Computed values

Formula & Symmetry & Case & Theory & Vacuum work function [eV] \\
\hline
orthorhombic PdNiGeSi & No. 26 & (010) surface plane, film 5.9 angstroms in thickness & DFT-r2SCAN & 4.24 \\
CuZr$_{2}$ & - & (001) slab, t ≈ 11 Å, outermost Zr atoms replaced with Al & optB86b-vdW & 4.23 \\